Simulation summary

[r2SCAN+rVV10] amorphous Al₂O₃ surface with an OH density of 7.2 nm⁻², MoO2Br2 adsorbed on a full inhibitor layer of acetic acid (bound by AcOH + OH* → C2H3O2* + H2O; 5.4 per nm²), 1.11 nm² cell (remark: not checked against measurements; one patch of a glass that a learned potential made; the reference layer relaxed to a lower form; the slab has a lower form): molecular ΔE_ads (negative for binding) = -0.94 eV